Crystal & Case & Theory & Remark & Mean ICOHP per F–W bond, added F with 1 W neighbours [eV] & Mean BO(F–W) by ICOBI, added F bonded to 1 W \\
\hline
initially bare m-WO3(001) after adsorption of 3.7 HF/nm² & simulation cell with a 1.08 nm² cross-section parallel to the surface & r2SCAN+rVV10 & from a provisional projection & -6.11 & 0.69 \\